crystal & space group & system & functional & remark & result \\
\hline
low quartz (SiO$_2$) & - & $\mathrm{Sn_{Si}}$–$\mathrm{S_{O}}$ center, overall spin moment 0 μB when the defect charge is 0, 1 μB when it is -1 & HSE06 & - & (0/-) level relative to the valence band maximum 6.13 eV; (0/-) level's depth below the conduction band minimum 1.69 eV \\
wurtzite AlN & P63mc & S on N's site next to S on N's site, in its lowest form at each charge & DD-r2SCAN & its two charges lie on unlike sites or axes; not checked against measurements & (0/-) level relative to the valence band maximum 6.03 eV; shift per unit pressure of the (0/-1) defect level measured from the valence band edge, E$_T$ − E$_V$ 21 meV/GPa; d[E$_C$ − ε(0/-1)]/dP 23 meV/GPa \\